Computed values

compound & space group & theory & E$_{f}$ [eV per atom] \\
\hline
SrZrN2 & R-3m & DFT (r2SCAN) & -1.56 \\